{"compound": "Be2InN5Si2", "space_group": "C2", "method": "DFT-r2SCAN", "calculated electronic band gap [eV]": 3.97}
{"compound": "CoSi2Sn2", "space_group": "P1", "method": "DFT-r2SCAN", "crystal density [g/cm³]": 5.34, "energy relative to competing phases [meV atom⁻¹]": 68, "cohesive energy [eV per atom]": 4.29, "total density of states (TDOS) at E_F [per eV per atom]": 0.23}
{"compound": "O6Ru2Ti", "space_group": "Pnnm", "method": "r²SCAN+U", "largest site-resolved magnetic moment [μ_B]": 0.94, "net magnetization [T]": 0.00, "E(lowest non-FM order) − E(FM) [meV per magnetic atom]": -81.4}
{"compound": "Mn2SiW", "space_group": "Fm-3m", "method": "DFT-r2SCAN", "calculated electronic band gap [eV]": 0.00}